[DFT (PBE)] CeO (Fm-3m), -1.5% biaxial strain in the (111) plane: average Fermi velocity = 1.308 10⁵ m/s
[r2SCAN meta-GGA] NiAl3 (R-3m): average Fermi velocity = 7.355 10⁵ m/s
[DFT (PBEsol)] TaNbC (P3m1), (11-20) plane strained biaxially by +3% (remark: doubtful): average Fermi velocity = 2.680 10⁵ m/s
[DFT (PBEsol)] TiS2 (P-3m1), +1.5% biaxial strain in the (0001) plane: average Fermi velocity = 3.125 10⁵ m/s
[DFT (PBEsol)] NiAs-type CrSb (remark: doubtful): average Fermi velocity = 4.867 10⁵ m/s
[WC] B3 HfN (remark: doubtful): average Fermi velocity = 7.489 10⁵ m/s
[r2SCAN+rVV10] HfMoN2 (P-3m1) (remark: doubtful): average Fermi velocity = 3.613 10⁵ m/s
[DFT (PBE)] B2 AlIr (Pm-3m): average Fermi velocity = 4.389 10⁵ m/s
[DFT (PBEsol)] HgPbBi2 (P3m1) (remark: doubtful): average Fermi velocity = 4.139 10⁵ m/s
[DFT (PBEsol)] TaN (P63/mmc), lattice parameters set to MoN values (remark: doubtful): average Fermi velocity = 5.056 10⁵ m/s
[r2SCAN meta-GGA] CdGePBi (R3m): average Fermi velocity = 9.638 10⁵ m/s
[DFT (PBE)] K (R-3m) (remark: doubtful): average Fermi velocity = 7.528 10⁵ m/s